Computed values

Ir<sub>8</sub>In (I4/mmm, No. 139), Cu<sub>Ir</sub> (next to 2 In and 10 Ir), 1 in 24 | DFT (LDA) | density of states within about 0.4 eV of the Fermi level: 1.129 states/eV per atom
CePd2Si2 (I4/mmm, tetragonal), (100) surface plane, 6.2 Å slab | DFT-PBEsol | surface energy: 1.72 J/m2
ilmenite zinc tin trioxide, Nb<sub>Zn</sub>, 1 in 8 | DFT-PBEsol | substitution energy: -0.71 eV
C40 VSi2 (P6222), (11-20) surface, 7.5 Å film | DFT-r2SCAN | surface energy: 2.31 J/m2